Simulation summary

Formula	Space group	Case	Functional	Remark	Result	observed
ordered In0.25Ga0.75N	P-43m	-	LDA	-	volume per atom 12.3 Å3/atom	-
ordered Hf1.5Zr0.5OS	P3m1	-	PBEsol	-	B_0 187 GPa	-
ordered Sc4ZrZn0.5Hg0.5	I4/mmm	-	MACE-MPA-0 (machine-learned potential)	without LO-TO splitting	ω_max(Γ) 196 cm⁻¹	-
Sn4SSeTe2	R3m	+2.4% biaxial strain in the (11-20) plane	revPBE0	-	volume per atom 31.5 Å3/atom	-
CaCu2Sn2	C2/m	-1% strain applied along the [001] axis	r2SCAN	-	volume per atom 21.1 Å3/atom	-
LaFeGe	I41md	-	r²SCAN+rVV10	not the ground state	electronic density of states near the Fermi level (within about 0.2 eV) 0.622 states/eV per atom; electron spin polarization in an energy window around E_F -37.42 %; largest local spin magnetic moment μ_spin 2.897 Bohr magnetons	-
Sr3AuN	Pm-3m	-	rev-vdW-DF2	-	electronic density of states near the Fermi level (within about 0.2 eV) 0.534 states/eV per atom	-
CdHgZn3S5	R3m	-	r2SCAN	-	electron band mass 0.16 m₀	-
ScAgCuIn	F-43m	-	r²SCAN+rVV10	-	volume per atom 17.4 Å3/atom	-
ordered ZrSi0.5Ge0.5O4	I-4m2	-	r²SCAN+D3(BJ)-ATM	without LO-TO splitting	ω_max(Γ) 980 cm⁻¹	-
Si3C	P-3m1	+3% strain applied along the [11-20] axis	r2SCAN	without LO-TO splitting	ω_max(Γ) 741 cm⁻¹	-
SiP (silicon phosphide)	P-3m1	-	r²SCAN+D3(BJ)	-	lattice parameter along the a axis 3.520 angstrom; length of lattice vector c 7.611 angstrom; crystal density 2.402 g/cm^3; average nearest-neighbor distance 2.256 angstrom; shortest P–neighbor distance in the first coordination shell 2.256 angstrom; longest P bond length in the first coordination shell 2.256 angstrom	SiP (Cmc21): density = 2.4 g/cm³ (powder)
Ba5Sb2OSe	P4/mmm	-	MACE-MPA-0 (machine-learned potential)	-	frequency of the lowest Γ-point optical mode (negative values denote imaginary frequencies) -37.98 cm⁻¹	-
KCuCl2	I-42d	+0.75% isotropic strain within the (001) plane	PBEsol	-	ΔE vs. the undeformed cell 0.412 meV per atom; mean in-plane stress σ_∥ (positive = tensile) 0.377 GPa	-
Co2TaSi2	I4/mmm	-	r2SCAN	-	formation energy from the elements -0.43 eV/atom	-
Zr2Cd	I4/mmm	-	PET-OMAD-S (machine-learned potential)	without LO-TO splitting	ω_max(Γ) 168 cm⁻¹	-
MgZr2Au	P4mm	same cell size and shape as MgZr2Rh	MS-B86bl	-	electronic density of states near the Fermi level (within about 0.2 eV) 0.497 states/eV per atom; mean Fermi speed 4.156 10⁵ m/s	-
HfTaSi2CGe3	Cm	-	r²SCAN+SOC	-	formation energy from the elements 0.10 eV/atom	-
CdZnS2	R3m	-2.4% uniaxial strain along [0001]	PBEsol on HSE06 bands + SOC	doubtful	electron mobility (directional average, 300 K) 399.4 cm2/V·s; electron mobility along the stress direction at 300 K 399.1 cm2/V·s; μ_n (⊥ stress, avg., 300 K) 399.5 cm2/V·s; orientation-averaged mobility of holes at 300 K 31.31 cm2/V·s; μ_h along the stress axis at 300 K 21.73 cm2/V·s; average hole mobility perpendicular to the stress at 300 K 36.10 cm2/V·s	-
ordered BaSi0.5Ge0.5O3	P21	-	r2SCAN	-	volume per atom 16.7 Å3/atom	-
MgAgCl3	R-3	-	HSE06	-	theoretical minimum direct band gap 4.561 eV	-
RbLiCdO2	C2/m	+1% isotropic strain within the (001) plane	HSE06	-	theoretical band-gap energy 2.61 eV	-
MoCu3	Pmm2	-	HSE06	-	electronic density of states near the Fermi level (within about 0.2 eV) 0.450 states/eV per atom; mean Fermi speed 3.979 10⁵ m/s	-
Hf2TiAg	P4/mmm	-	PBEsol	-	B_0 121 GPa	-
HgZn2SeTe2	Imm2	+1% strain applied along the [010] axis	Stillinger-Weber (force field)	-	volume per atom 28.2 Å3/atom	-
β-beryllium oxide	-	+1.5% strain applied along the [100] axis	r2SCAN	-	ΔE vs. the undeformed cell 1.427 meV per atom; tension-positive uniaxial stress 4.319 GPa	-
AgSO4 (silver(II) sulfate)	I-4	-	PBEsol	-	volume per atom 13.9 Å3/atom	-
Mn2RhGe	P4/mmm	-	HSE06	-	net magnetic moment μ 2.06 μ_B/atom	-
HfPd5	Cmmm	-	SevenNet-l3i5 (machine-learned potential)	-	frequency of the lowest Γ-point optical mode (negative values denote imaginary frequencies) 97.97 cm⁻¹	-
Ca2RhCuGa	Imm2	at 2 GPa	HSE06	-	frequency of the lowest Γ-point optical mode (negative values denote imaginary frequencies) 105.9 cm⁻¹	-
ZnAl2SnN4	Pm	-	HSE06	-	frequency of the lowest Γ-point optical mode (negative values denote imaginary frequencies) 119.2 cm⁻¹	-
ordered Ag5Si0.5Ge0.5	Imm2	-	PET-OMat-S (machine-learned potential)	-	B_0 89 GPa	-